Task: estimate the LDA result for ordered Cd<sub>0.4</sub>Zn<sub>0.6</sub>S<sub>0.8</sub>Se<sub>0.2</sub> (space group R3m, rhombohedral) (remark: doubtful: it includes the strain energy of another functional's geometry).
Answer: ΔE<sub>f</sub> -0.75 eV/atom

Task: estimate the r2SCAN result for AgSb2Au (space group Cmmm) (remark: doubtful: it includes the strain energy of another functional's geometry).
Answer: ΔE<sub>f</sub> 0.29 eV/atom

Q: What does PET-OMat-S (machine-learned potential) give for PdNi<sub>2</sub>Sn (space group Fm-3m, cubic)?
A: The ΔE<sub>f</sub> is -0.22 eV/atom.

When PbTiO3 (distorted CaTiO3 type, P4mm) is measured, the formation enthalpy is -286.5 kcal/mol (298 K).
Q: What does MACE-MPA-0 (machine-learned potential) give for PbTiO<sub>3</sub> (space group Amm2, orthorhombic)?
A: The ΔE<sub>f</sub> is -2.46 eV/atom.

Q: What does PET-OMat-S (machine-learned potential) give for Ge2Sc2Se2Te3 (space group Cm)?
A: The ΔE<sub>f</sub> is -0.78 eV/atom.

Task: estimate the r2SCAN result for ordered Ge<sub>0.25</sub>Si<sub>0.75</sub>O<sub>2</sub> (space group P3m1, trigonal) (remark: doubtful: it includes the strain energy of another functional's geometry).
Answer: ΔE<sub>f</sub> -2.66 eV/atom

Task: estimate the PBE result for TmMnB3C (space group Pbam).
Answer: ΔE<sub>f</sub> -0.47 eV/atom

Q: What does MACE-MPA-0 (machine-learned potential) give for Ga<sub>3</sub>SbN<sub>4</sub> (space group Cm, monoclinic)?
A: The ΔE<sub>f</sub> is -0.06 eV/atom.

Task: estimate the PBEsol result for LaNi<sub>3</sub>B<sub>2</sub> (space group P6/mmm, hexagonal).
Answer: ΔE<sub>f</sub> -0.37 eV/atom

Task: estimate the PET-OMAD-S+D3(BJ) (machine-learned potential) result for As<sub>4</sub>P<sub>3</sub>Cl<sub>3</sub> (space group Pc, monoclinic).
Answer: ΔE<sub>f</sub> -0.10 eV/atom

Q: What does PBEsol give for ordered Zn<sub>0.75</sub>Hg<sub>0.25</sub>Te (space group Amm2, orthorhombic) (Imm2 order)?
A: The ΔE<sub>f</sub> is -0.32 eV/atom.

Q: What does r2SCAN give for Hf<sub>2</sub>GeO<sub>6</sub> (space group P-3m1, trigonal)?
A: The ΔE<sub>f</sub> is -2.80 eV/atom.

Task: estimate the PBEsol result for ordered SrTi<sub>0.5</sub>Zr<sub>0.5</sub>O<sub>3</sub> (space group P4/mmm, tetragonal).
Answer: ΔE<sub>f</sub> -3.30 eV/atom

Q: What does PBE give for Sc<sub>3</sub>AlO<sub>6</sub> (space group Cm, monoclinic) (remark: doubtful: it includes the strain energy of another functional's geometry)?
A: The ΔE<sub>f</sub> is -3.28 eV/atom.

Q: What does PBEsol give for Ti<sub>4</sub>IrPd<sub>3</sub> (space group P4/mmm, tetragonal)?
A: The ΔE<sub>f</sub> is -0.59 eV/atom.

Task: estimate the PBE+U result for tetragonal rubidium potassium iron fluoride (RbK₂FeF₅) (space group P4/mbm, no. 127).
Answer: ΔE<sub>f</sub> -2.80 eV/atom

Q: What does PBE give for GaVO<sub>4</sub> (space group I-4m2, tetragonal)?
A: The ΔE<sub>f</sub> is -2.00 eV/atom.

Task: estimate the PBE result for RbYMn2O6 (space group P-6m2).
Answer: ΔE<sub>f</sub> -1.90 eV/atom

Q: What does RPBE give for ordered Al<sub>1.5</sub>In<sub>0.5</sub>O<sub>3</sub> (space group Pc, monoclinic) (remark: doubtful: it includes the strain energy of another functional's geometry)?
A: The ΔE<sub>f</sub> is -2.27 eV/atom.

Task: estimate the LDA result for MgCdSSe (space group P3m1).
Answer: ΔE<sub>f</sub> -0.99 eV/atom

Q: What does PBE give for Nd<sub>2</sub>Mn<sub>2</sub>SiS<sub>8</sub> (space group Cmcm, orthorhombic)?
A: The ΔE<sub>f</sub> is -1.40 eV/atom.

Task: estimate the optB88-vdW result for LiCdAuSn (space group F-43m, cubic) (remark: doubtful: it includes the strain energy of another functional's geometry).
Answer: ΔE<sub>f</sub> -0.23 eV/atom

Q: What does PBE+U give for Rb4K2Mn2O5 (space group P42/mnm)?
A: The ΔE<sub>f</sub> is -1.49 eV/atom.

Q: What does PBEsol give for In4PSb3 (space group Cm)?
A: The ΔE<sub>f</sub> is -0.08 eV/atom.